Calculated properties

Formula  Space group  Case  Functional  Remark  Result
LuO8ScV2  I-4m2, tetragonal  -  DFT-PBEsol  without LO-TO splitting  ω_max(Γ) 924 cm⁻¹
D022 NbPd3  -  -1.5% biaxial strain in the (110) plane, other dimensions held  DFT-PBEsol  -  D(E) averaged from about 0.2 eV below to about 0.2 eV above EF 0.453 states/eV per atom; Fermi-surface average of vF 4.677 10⁵ m/s; E_strain 11.73 meV atom⁻¹; average of the two in-plane principal stresses (tension taken as positive) -8.741 GPa
InSSbSe2  P3m1, trigonal  -  DD-RSH-CAM  -  calculated bandgap energy 0.77 eV
ZnNiH3  Pm-3m  -  DFT-r2SCAN  -  D(E) averaged from about 0.2 eV below to about 0.2 eV above EF 0.227 states/eV per atom